Calculated properties

o-HfO₂ [#29], Al_Hf–V_O, charge 0, spin 1/2, on the O site with 4 Hf at a mean 2.18 Å, about C1 symmetry, nucleus: Hf with 6 O at 2.03 to 2.25 Å, 3.42 Å from the atom with the most spin; DD-PBE0 on HSE06 geometries (remark: hardly checked against measurements for such a metal; the electron may be partly the host's own; the orbital term is left out, and may be large; the isotropic part lacks core polarization); ¹⁷⁷Hf Fermi contact hyperfine interaction: 23.9 MHz; ¹⁷⁷Hf anisotropic hyperfine parameter b (A∥ = a + 2b): 7.17 MHz
2H-MoS₂, O_S defect, 2H polytype, at the measured lattice, charge 0, C3v symmetry, local vibrational mode: the highest of 3; r²SCAN; isotopic shift in harmonic frequency when the defect's ¹⁶O is replaced by ¹⁸O: -26.0 cm-1
amorphous Hf0.5Zr0.5O2 on amorphous SiO2, Hf atom (bonded to 6 O at 1.97 to 2.17 Å; 4.0 Å from the defect's centre; 3.3 Å into the amorphous Hf0.5Zr0.5O2 from the interface) at interstitial H (charge -1; 3.0 Å into the amorphous Hf0.5Zr0.5O2 from the interface) in a stack; PBEsol ΔSCF on HSE06 geometries (remark: atoms' shifts narrowly missed their lab check; one small model of the interface; the frozen core made Hf's shifts 21% too large in test molecules); core-level shift (CLS) of Hf 4f from its mean binding energy inside the pristine (defect-free) amorphous Hf₀.₅Zr₀.₅O₂: -0.32 eV; initial-state contribution to the Hf 4f core-level shift relative to the mean line position inside defect-free amorphous Hf₀.₅Zr₀.₅O₂: -0.44 eV; final-state term in ΔE_B(Hf 4f), taking the interior mean of the defect-free amorphous Hf₀.₅Zr₀.₅O₂ as zero: 0.12 eV
amorphous indium-zinc oxide (5:1 In:Zn), In atom (bonded to 4 O; 3.47 Å from the defect) at an O vacancy holding two H (charge 0; as two H on metals; the missing O was bonded to 3 In; nearest metals In at 1.8 Å, In at 2.2 Å, In at 2.3 Å, In at 3.1 Å and In at 3.3 Å); LAK on r2SCAN geometries (remark: such values missed their lab check, which had only other elements; a learned potential made the glass; includes a lasting rearrangement of the glass); nuclear quadrupole interaction constant C_Q(¹¹⁵In): -251 MHz
amorphous In-Ga oxide (In:Ga = 1:2), O atom (neighbours Ga at 1.82 Å (which has 4 O), Ga at 1.88 Å (4 O), In at 2.12 Å (5 O)), defect-free, quenched sample 1, 1 eV broadening, energy scale calibrated to ZnO's measured peak; r2SCAN with half a core hole (remark: not checked against measurements; a learned potential made the glass); O K-edge XANES peak height (absolute cross section, peak 1 of 3): 0.92 Mb; peak absorption cross section at the oxygen K edge (2nd peak out of 3): 1.05 Mb; O K-edge XANES peak cross-section (peak 3 of 3): 1.21 Mb
bulk HfF4 [C2/c], etch reaction HfF4(s) + 2 CH3CN(g) → HfF4(CH3CN)2(g); rev-vdW-DF2//r2SCAN+rVV10 (remark: only r2SCAN+rVV10 has a lab check's verdict); energy change of the overall reaction per etched atom: 0.80 eV
Ga dangling bond (backed by three N) with added SH near the interface of HfO2 on GaN(0001), depth 0.7 Å in the GaN, Ga-polar (0001) face against HfO₂, interface 1; HSE (remark: one site in one model; the site was built around H, so may be tight; a lower structure may be missing; its depth differs with its charge; not checked against measurements); binding energy of SH at the defect relative to a free SH radical (positive if bound), same charge +1 before and after: 0.81 eV
Al₃O₃N in the amorphous state, one N2 molecule, at one cell's bottleneck, in a ring of 6 Al, 1 N and 5 O atoms, centred 0.91 Å from the nearest atom of the undisturbed glass, closest contact N to Al 2.17 Å; rev-vdW-DF2 on r2SCAN+rVV10 geometries (remark: not checked against measurements; a learned potential made the glass; bonds of the glass change; for the intact gas, which may also react with the glass); E_TS − E_gas for permeation (TS: highest point of the easiest path through the glass, gas: free-gas reference state): 4.94 eV; overall diffusion barrier along the optimal minimum-energy path (MEP) through the glass, referenced to the lowest-energy site: 3.09 eV
the reaction RhCl(CO)2* → RhCl(CO)* + CO* on Si-terminated MnP-type RhSi(011) (axes b < a < c) precovered with 7.6 Cl per nm², 1.58 nm² cell; rev-vdW-DF2 (remark: this method missed its lab check on clean surfaces' barriers; the layer rearranges into a higher form than its reference, and a lower one may exist); transition-state energy relative to that on the clean surface, both referenced to the gas phase: 1.55 eV
gas-phase dissociative ionization e⁻ + BMe2(NEt2) → BMe2⁺ + NEt2 + 2 e⁻; CCSD(T)//ωB97X-D3(BJ) (remark: not checked against measurements); E_th (thermochemical, 0 K): 11.40 eV
NH2 adsorbed on Rh(211) precovered with 1.7 (Cp) per nm², 1.78 nm² cell; RPBE//rev-vdW-DF2 (remark: the same calculation in rev-vdW-DF2 missed its lab check on clean surfaces; the search may have missed a lower arrangement of the layer); formation energy referenced to gas-phase NH₃ and H₂: -0.43 eV
amorphous indium-gallium oxide (2:1 In:Ga), O atom (neighbours Ga at 1.83 Å (which has 4 O), Ga at 1.96 Å (6 O), In at 2.16 Å (6 O)), pristine, quenched model 2, 1 eV broadening, energies calibrated against the measured ZnO peak; r2SCAN with half a core hole (remark: not checked against measurements; a learned potential made the glass); O K-edge XANES peak height (absolute cross section, peak 1 of 3): 1.27 Mb; peak absorption cross section at the oxygen K edge (2nd peak out of 3): 0.94 Mb; O K-edge XANES peak cross-section (peak 3 of 3): 0.96 Mb
a-InGaZnO (In:Ga:Zn = 1:3:6), O atom (bonded to 4 Zn; 2.92 Å from the defect) at an O vacancy holding two H (charge +2; as one H on metal and a hydroxyl; the missing O was bonded to 2 Ga and 1 Zn; nearest metals Ga at 1.8 Å, Ga at 1.9 Å, Zn at 2.6 Å, Zn at 3.2 Å and Ga at 3.4 Å); r²SCAN (remark: not checked against measurements; a learned potential made the glass; without the cell's charged background, about 0.2 eV higher per unit of positive charge; with the core hole its sign may differ); initial-state contribution to the O 1s binding energy shift from the average over O atoms in the defect-free film: -0.01 eV; O 1s binding energy shift in the initial-state approximation, relative to the same atom without the defect: 0.17 eV
reaction MoO2(acac)2* → MoO2(acac)* + acac* on Mo(110) precovered with 9.1 O per nm², 1.75 nm² cell, acac: acetylacetonate; harmonic transition-state theory on r2SCAN+rVV10//rev-vdW-DF2 (remark: the same calculation in rev-vdW-DF2 missed its lab check on clean surfaces' barriers; the barrier may be too high, as the path starts above the reactants' lowest state; DFT didn't follow the whole path; may be too fast, as any rise to the separated fragments isn't counted); log10 of the rate constant of the forward reaction in s⁻¹ at 200 °C: 1.5; log10 of the rate constant of the forward reaction in s⁻¹ at 300 °C: 3.8; log10 of the rate constant of the forward reaction in s⁻¹ at 400 °C: 5.4; log10 of the reactive sticking coefficient at 300 °C, neglecting site blocking by the layer: 0.0
diamond-cubic Ge, Ta_Ge defect, at the measured lattice, charge -1, spin 1, about Td symmetry, nucleus: Ge with 3 Ge at 2.44 Å and 1 Ta at 2.52 Å, 2.52 Å from the atom with the most spin, mean of 4 alike; HSE; ∫(ρ↑ − ρ↓) dV over the atom's Voronoi cell: 0.050 electrons; N_s↑ − N_s↓ in the atom's PAW sphere: -0.009 electrons; l = 1 component of the spin population in the atom's PAW sphere: -0.019 electrons; d contribution to the site's PAW-sphere spin magnetisation: 0.015 electrons
α-quartz GeO₂ [#152], Sn_Ge defect; HSE (remark: the carriers may be the host's own; a charge may not be stable; the host's gap may be too narrow); ε(2+/0) − E_v: 0.38 eV; E_c − ε(2+/0): 5.21 eV
monoclinic (P21/c) Hf0.5Zr0.5O2 with Al on 6.25% of the cation sites and F on 3.12% of the anion sites, stress-free, one quasi-random Hf15Zr15Al2O62F2 cell; r2SCAN+rVV10; mean Born charge of aluminum: 3.39 e; mean Born charge of hafnium: 5.12 e; mean Born charge of zirconium: 5.21 e; mean Born charge of oxygen: -2.56 e; mean Born charge of fluorine: -1.48 e
HfZrO4 [Pc], Sc on Hf's site next to Ta on Hf's site, an ordered alloy, in its lowest form at each charge; r²SCAN (remark: not checked against measurements); trace of the relaxation volume tensor for q = -1, E_F at the VBM: -0.6 Å3; relaxation volume ΔV_rel of the -1 charge state, Fermi energy at the conduction band edge: -2.7 Å3
bare hexagonal La2O3(0001), ordered monolayer of the sulfonic acid C4H10O3S (R-SO3H → RSO3* + H*, R = butyl, H* on a surface anion); rev-vdW-DF2 (remark: this kind of calculation missed its lab check; at one density or more, includes a rearrangement of the surface); most favourable monolayer density in terms of energy per molecule (of 2.99, 3.74 and 4.99): 3.74 molecules/nm²
a-InGaZnO (In:Ga:Zn = 3:1:1), Ga atom (bonded to 4 O at 1.86 to 1.99 Å), pristine structure from quench run 8; LAK on r2SCAN geometries (remark: such values missed their lab check; a learned potential made the glass); C_Q (e²qQ/h) of ⁷¹Ga: 13.9 MHz
PtAl2 [Fm-3m], fluorite-type structure, under a constant hydrostatic pressure of 8 GPa, in shear on (001) along [110], other stresses relaxed, stress and strain counted from the hydrostatic state; r²SCAN; Cauchy shear stress τ under 1.4% shear deformation: 0.72 GPa; Cauchy shear stress τ under 3.5% shear deformation: 1.70 GPa; Cauchy shear stress τ under 7% shear deformation: 3.48 GPa
dissociation of adsorbed SiH₄ into SiH₃* and H* on Si-terminated MoSi₂(112) (tetragonal phase) bearing 1.8 C₆H₆ per nm², A = 1.65 nm²; harmonic transition-state theory on r2SCAN+rVV10//rev-vdW-DF2 (remark: the same calculation in rev-vdW-DF2 missed its lab check on clean surfaces' barriers; an adsorbed state may be short-lived); log10 k_b (s⁻¹ per site, unit coverages) at 300 °C: 2.7
a-InGaZnO (In:Ga:Zn = 5:1:6), In atom (bonded to 5 O; 3.81 Å from the defect) at interstitial H (charge +1; as a hydroxyl; nearest metals Zn at 2.5 Å, Zn at 2.5 Å, Zn at 2.5 Å, Zn at 2.6 Å and Zn at 2.8 Å); HSE06 on r2SCAN geometries (remark: such values missed their lab check, which had only other elements; a learned potential made the glass; includes a lasting rearrangement of the glass); nuclear quadrupole interaction constant C_Q(¹¹⁵In): 196 MHz
amorphous gallium-zinc oxide (2:1 Ga:Zn), O atom (bonded to 3 Ga; 3.52 Å from the defect) at an O vacancy holding one H (charge +1; as H on metal; the missing O was bonded to 3 Ga; nearest metals Ga at 1.7 Å, Ga at 2.1 Å, Ga at 3.0 Å, Ga at 3.0 Å and Zn at 3.1 Å); HSE06 on r2SCAN geometries (remark: such values missed their lab check; a learned potential made the glass); NQCC C_Q for ¹⁷O: 5.52 MHz
4H-CSi [#186], B_Si–Sc_Si, 4H polytype, charge -1, Cs symmetry, local vibrational mode: the 3rd highest of 4, in a phonon gap; HSE06 at r2SCAN's lattice (remark: its lab check passed, but had no case like this); harmonic wavenumber: 722 cm-1
InGaZnO₄ in the amorphous state, Zn atom (bonded to 4 O; 3.68 Å from the defect) at interstitial H (charge -1; as a hydroxyl; nearest metals Ga at 2.6 Å, Ga at 2.7 Å, In at 2.9 Å, Ga at 3.0 Å and Ga at 3.4 Å); LAK on r2SCAN geometries (remark: such values missed their lab check; a learned potential made the glass; metals trap two of the electrons, and in HSE06 such forms are almost never as stable as charge +1; includes a lasting rearrangement of the glass); C_Q(⁶⁷Zn): -11.0 MHz
amorphous gallium-zinc oxide (1:5 Ga:Zn), mean spectrum of 8 random O atoms, pristine, quenched model 3, 1 eV broadening, energies calibrated against the measured ZnO peak; r2SCAN with a full core hole (remark: such values missed their lab check; a learned potential made the glass); onset energy of the oxygen K-edge NEXAFS spectrum at the 0.25 Mb level: 532.30 eV; center of mass of the O K-edge XAS spectrum between 528 and 548 eV: 538.66 eV; energy position E_max of the only O K-edge XAS maximum: 534.6 eV
Si–N bond scission by aqueous HF/HCl in the SiN_x model cluster Si(NH₂)F₂-NHSiH₃, 3 additional explicit water molecules, 1 M preassociated etchant, associative pathway; ωB97M-V/SMD//B3LYP-D4 (remark: this method missed its lab check); ΔG(separated reactants → TS4) at 25 °C (H transfer with Si–N bond breaking): -53.5 kJ mol⁻¹; relative free energy of the product complex (PC) at 25 °C, with the sum of the isolated reactants set to zero: -112.5 kJ mol⁻¹
wurtzite GaN [P63mc], Be on Ga's site next to Zn on Ga's site, in its lowest form at each charge; HSE (remark: the pair may not be bound; not checked against measurements); thermodynamic transition level ε(-1/-2) relative to the valence band maximum at a hydrostatic volumetric strain of -1.5%: 1.090 eV; thermodynamic transition level ε(-1/-2) relative to the valence band maximum at a hydrostatic volumetric strain of +1.5%: 1.091 eV; (-1/-2) charge transition level above the VBM at -2% biaxial strain in the (001) plane: 1.073 eV; (-1/-2) charge transition level above the VBM at +2% biaxial strain in the (001) plane: 1.001 eV; thermodynamic transition level (-1/-2) relative to the valence band maximum, uniaxial stress along [100] giving -1% strain, energetically preferred orientation: 1.056 eV; thermodynamic transition level (-1/-2) relative to the valence band maximum, uniaxial stress along [100] giving +1% strain, energetically preferred orientation: 1.072 eV
one H2 molecule on free-standing graphene with a divacancy rebuilt as three pentagons and three heptagons, chemisorbed in dissociated form; r2SCAN+rVV10 (remark: one such state, which may not be the lowest); magnetic moment from the integrated net spin density: 0.00 μB
gaseous CuCl(NMe3), name: chloro(trimethylamine)copper; binary-encounter-Bethe (BEB) theory on G0W0 levels//ωB97X-D3(BJ) (remark: not checked against measurements); maximum total EI cross section: 17.9 Å²; incident electron energy at maximum ionization cross section: 88 eV
bare Al(111), ordered monolayer of the phosphonic acid C8H19O3P (R-PO(OH)2 → RPO3* + H2, R = octyl), 4.15 molecules per nm², 2 per cell; optB88-vdW on rev-vdW-DF2 geometries (remark: this kind of calculation missed its lab check; such changes were mostly too negative; noisy by about 0.05 eV; a thicker slab binds a little more weakly); work-function modification Δϕ due to the coating: -1.05 eV